When a (100)-oriented surface of Fe₃RhPd₂ (Cmmm) (3.8 Å thick film) is calculated with MACE-MPA-0 (machine-learned potential), the surface energy σ is 1.7 J/m2. When HfCo₄As₂ (P4₂/mnm) is calculated with PET-OMat-S (machine-learned potential) (remark: without LO-TO splitting), the highest-frequency Γ mode without LO–TO splitting is 324 cm⁻¹.